First-principles data

ordered Sc0.5Al0.5N in No. 115, -0.8% biaxial strain in the (001) plane
functional: DFT-PBEsol
a-axis lattice constant: 3.225 angstrom
lattice constant c: 4.689 angstrom
calculated density: 3.403 g/cc
average nearest-neighbor distance: 1.962 angstrom
minimum distance from Sc to its nearest neighbors: 2.064 angstrom
distance from scandium to the furthest atom in its first coordination sphere: 2.064 angstrom